Sr₂PdCuN (P4/mmm) | r2SCAN meta-GGA | mean Bader charge on strontium atoms: 1.37 e | mean Bader charge on palladium atoms: -1.33 e | mean Bader charge on copper atoms: 0.19 e | mean Bader charge on nitrogen atoms: -1.61 e
Mg15Mn (P-6m2) | r2SCAN meta-GGA | mean Bader charge on manganese atoms: -4.50 e
V₃Al (P2₁/m) | r2SCAN meta-GGA | mean Bader charge on vanadium atoms: 0.09 e | mean Bader charge on aluminum atoms: -0.27 e
Cu₂HgSiTe₂Se₂ (Fmm2) | r2SCAN+rVV10 | mean Bader charge on copper atoms: 0.32 e | mean Bader charge on mercury atoms: 0.27 e | mean Bader charge on silicon atoms: 1.46 e | mean Bader charge on tellurium atoms: -0.34 e | mean Bader charge on selenium atoms: -0.85 e